{"compound": "cubic intermetallic TaSn", "space_group": "P213, No. 198", "method": "rMS-RPBEl", "DOS within ~0.2 eV of EF [states/eV per atom]": 0.367}
{"compound": "rhombohedral Cd6ZnS2Se5", "space_group": "R3m, No. 160", "system": "neutral Zn-on-Cd antisite (Zn(Cd)) (site 1 of 6), 42-atom cell, μi = μi(pure element)", "method": "r²SCAN", "defect formation energy [eV]": -0.16}
{"compound": "tetragonal Na2PdH4 (sodium palladium hydride)", "space_group": "I4/mmm, No. 139", "system": "(100) face, slab thickness = 13.1 Å", "method": "r²SCAN", "ionisation energy [eV]": 5.89}
{"compound": "rhombohedral Ta3Ti2C5 (tantalum titanium carbide)", "space_group": "R-3m, No. 166", "system": "neutral Ta vacancy (V(Ta)) (site 2 of 2), supercell size: 40 atoms", "method": "r2SCAN+SOC", "DOS within ~0.4 eV of EF [states/eV per atom]": 0.228}
{"compound": "tetragonal intermetallic VNi", "space_group": "P4/nmm, No. 129", "system": "substitutional Au impurity at the Ni site (Au(Ni)), 1 out of 16", "method": "HSE", "substitutional energy [eV]": 0.69}
{"compound": "rhombohedral SnPS3", "space_group": "R-3, No. 148", "system": "atomically thin sheet, 1L", "method": "rev-vdW-DF2", "calculated Eg [eV]": 1.70}
{"compound": "trigonal AsSeCl", "space_group": "P3m1, No. 156", "system": "atomically thin sheet, 1L", "method": "mTASK", "hole effective mass (harmonic mean over directions) [m_0]": 0.825}
{"compound": "cubic intermetallic ScZrGa4", "space_group": "F-43m, No. 216", "system": "substitutional Ti impurity at the Zr site (Ti(Zr)), 1 out of 4", "method": "HSEsol", "DOS within ~0.4 eV of EF [states/eV per atom]": 0.333}
{"compound": "BiSeBr", "system": "sheet", "method": "HSE12s", "remark": "doubtful", "ionisation energy [eV]": 7.16}
{"compound": "tetragonal Ba7Bi3O2 (barium bismuth oxide)", "space_group": "I4/mmm, No. 139", "system": "neutral Bi vacancy (V(Bi)) (9-fold site), 24-atom cell, μi = μi(pure element)", "method": "MACE-MPA-0 (machine-learned potential)", "defect formation energy [eV]": 3.38}
{"compound": "trigonal Ga3N2P(11-20) slab", "space_group": "P3m1, No. 156", "system": "slab thickness = 8.5 Å", "method": "r²SCAN", "average nearest-neighbor distance [Å]": 1.980, "film thickness (nucleus to nucleus) [Å]": 8.099, "min. internuclear distance [Å]": 1.844}
{"compound": "monoclinic MgAs4 (magnesium arsenide)", "space_group": "P21/c, No. 14", "method": "GW (G₀W₀@r2SCAN)", "median energy of optical excitations [eV]": 4.345}
{"compound": "orthorhombic CdSiPAs", "space_group": "I212121, No. 24", "method": "vdW-DF-C09", "cell volume per atom [Å³ per atom]": 22.8}
{"compound": "CoPtGe4", "space_group": "R-3m", "system": "(11-20) surface, 4.1 Å film", "method": "PET-OMat-S (machine-learned potential)", "E_surf [J m-2]": 0.87}
{"compound": "orthorhombic MgCu2O4 (magnesium copper oxide)", "space_group": "Imma, No. 74", "system": "substitutional N impurity at the O site (N(O)) (next to 2 Cu and 2 Mg), with 6.25% nitrogen", "method": "r²SCAN", "remark": "doubtful", "DOS within ~0.4 eV of EF [states/eV per atom]": 0.504, "spin polarisation near the Fermi level [%]": -42.35, "total spin moment per cell [Bohr magnetons]": 2.344, "largest on-site spin moment [Bohr magnetons]": 0.844}
{"compound": "monoclinic Li2SnGeS4", "space_group": "Cm, No. 8", "system": "neutral Sn self-interstitial (Sn(i)), 32-atom cell, μi = μi(pure element)", "method": "r²SCAN", "defect formation energy [eV]": 2.46}
{"compound": "tetragonal In6AsSb5", "space_group": "P4mm, No. 99", "system": "substitutional Pb impurity at the In site (Pb(In)) (next to 2 In and 8 Sb), 1 out of 12", "method": "LDA", "remark": "doubtful: it includes the strain energy of another functional's geometry", "substitutional energy [eV]": 0.08}
{"compound": "Mn2FeAs", "space_group": "F-43m", "system": "(110) surface, 8.0 Å film", "method": "r²SCAN", "remark": "doubtful: it includes the strain energy of another functional's geometry", "E_surf [J m-2]": 1.92}
{"compound": "tetragonal SrO (strontium oxide)", "space_group": "P42/mnm, No. 136", "method": "AM05", "calculated Eg [eV]": 2.42, "experimental value": "SrO (Fm-3m): band gap 6.0 eV"}
{"compound": "MoRu5", "space_group": "P-6m2", "method": "mBEEF", "DOS within ~0.4 eV of EF [states/eV per atom]": 0.887}
{"compound": "tetragonal LaNiN (lanthanum nickel nitride)", "space_group": "P42/mmc, No. 131", "method": "r²SCAN", "a-axis lattice constant [Å]": 3.690, "unit cell dimension c [Å]": 7.247}
{"compound": "monoclinic Ni5O8 (nickel oxide)", "space_group": "C2/m, No. 12", "system": "neutral Ni vacancy (V(Ni)) (site 3 of 3), supercell size: 26 atoms", "method": "PBEsol+DMFT", "remark": "not the ground state", "largest persistent d-electron local moment in the paramagnet [Bohr magnetons]": 1.697, "largest unscreened (instantaneous) d-shell local moment [Bohr magnetons]": 1.817}
{"compound": "trigonal Al2AsSb", "space_group": "P3m1, No. 156", "system": "neutral As vacancy (V(As)) (site 1 of 2), supercell size: 32 atoms", "method": "r2SCAN+D3(BJ)-ATM", "remark": "doubtful: the moment doesn't fit the electron count, so bands are partly filled on this k-mesh", "total spin moment per cell [Bohr magnetons]": 0.778, "largest on-site spin moment [Bohr magnetons]": 0.081}
{"compound": "orthorhombic HfSn2GeO8", "space_group": "Immm, No. 71", "method": "r²SCAN", "calculated lowest direct bandgap [eV]": 2.192}